Simulation summary

crystal, space group, system, theory, "shortest W–S bond length, q = -2 [Å]", magnitude of the W displacement from its lattice site for defect charge -2 [Å]
Ge4S3Se, P-1, "tungsten-for-germanium substitution (W_Ge), an ordered alloy, on the 2i site with 3 S neighbours at a mean 2.44 Å", DD-RSH-CAM, 2.42, 0.84